Q: What does PBEsol give for the band of the Si-O stretch of OH bonded to Si (mixed with the bend of OH bonded to Si; motion of the slab's own bonds; the lower in wavenumber of 2 such; one mode per cell) at the reacting site after the step O-SiMe3* + SiH2Cl2 → O-SiH2Cl* + SiMe3Cl (earlier: SiMe3(NMe2) binds at O-H and loses NMe2 as HNMe2) on α-cristobalite SiO₂(101) surface with 4.9 single silanol groups per nm² (1.6 nm² cell) (remark: such values missed their lab check in r2SCAN+rVV10; the product may have lower forms)?
A: The wave number (harmonic) is 884 cm-1.